Computed values

Calculations on a neutral nitrogen-site vacancy (site 6 of 8) in monoclinic GeSi$_2$N$_4$ (Pm, No. 6) (relative to the pure elements, supercell of 28 atoms) with DFT (PBEsol) yield an E$_f$ of 4.47 eV. Calculations on a neutral carbon-site vacancy in trigonal NbMoCN (P3m1, No. 156) (relative to the pure elements, supercell of 36 atoms) with DFT (PBE) (remark: doubtful: it includes the strain energy of another functional's geometry) yield an E$_f$ of 0.80 eV. Calculations on a neutral cadmium-site vacancy (site 1 of 4) in monoclinic ordered CdS$_{0.25}$Se$_{0.75}$ (Cm, No. 8) (relative to the pure elements, supercell of 32 atoms) with RPBE (remark: doubtful: it includes the strain energy of another functional's geometry) yield an E$_f$ of 2.83 eV. Calculations on a neutral Ti vacancy in TiSiO4 (F-43m) (24-atom cell, from the pure elements) with MACE-MPA-0 (machine-learned potential) yield an E$_f$ of 17.00 eV. Calculations on a neutral selenium-site vacancy (next to 1 Bi and 5 Sb) in a sheet of BiSb$_3$Se$_3$Te$_3$ (relative to the pure elements, supercell of 20 atoms) with MACE-MPA-0 (machine-learned potential) yield an E$_f$ of 1.35 eV. With DFT (PBE), we obtain for a neutral Co vacancy in LuYCo4 (F-43m) (24-atom cell, from the pure elements) an E$_f$ of 1.85 eV. With PET-OMat-S+D3(BJ) (machine-learned potential), we obtain for a neutral silicon-site vacancy in willemite-II Si$_3$N$_4$ (28-atom supercell, N-rich conditions) an E$_f$ of 7.74 eV. With MACE-MPA-0 (machine-learned potential), we obtain for a neutral hydrogen interstitial in triclinic SiGe$_3$N$_4$O$_2$ (P1, No. 1) (relative to the pure elements, supercell of 30 atoms) an E$_f$ of 0.24 eV. With DFT (PBEsol), we obtain for a neutral oxygen-site vacancy in tetragonal CuO (P4$_2$/mmc, No. 131) (32-atom supercell, O-rich conditions) (remark: doubtful) an E$_f$ of 2.15 eV. Calculations on a neutral native oxygen interstitial in monoclinic HfZrTa$_2$O$_8$ (Pm, No. 6) (relative to the pure elements, supercell of 24 atoms) with DFT (PBEsol) yield an E$_f$ of -2.54 eV. Calculations on a neutral gold-site vacancy in blue gold (AuIn$_2$) (24-atom supercell, In-rich conditions) with optB88-vdW (remark: doubtful: it includes the strain energy of another functional's geometry) yield an E$_f$ of 0.06 eV. Calculations on a neutral niobium-site vacancy in tetragonal NbAs$_2$ (I4/mmm, No. 139) (27-atom supercell, Nb-rich conditions) with PBE+D3(BJ) yield an E$_f$ of 2.61 eV.